GeSi13 (space group Cm), at 1.5 GPa; DFT (r2SCAN); longest center-to-vertex distance in the Si coordination polyhedron: 2.385 Å; relative volume change: -1.505 %
SnSi₇C₂ (space group Cm), (001)-plane biaxial strain: +1.6%; DFT (r2SCAN); longest center-to-vertex distance in the Si coordination polyhedron: 2.547 Å; strain along the (001) plane normal: -0.874 %
Si3GeC6 (space group Cm), -1.2% uniaxial strain along [100]; DFT (r2SCAN); longest center-to-vertex distance in the Si coordination polyhedron: 1.924 Å; average transverse strain: 0.136 %
orthorhombic TiNiSi (space group Pnma), +1% uniaxial strain along [100]; DFT (r2SCAN); longest center-to-vertex distance in the Si coordination polyhedron: 2.628 Å; average transverse strain: -0.256 %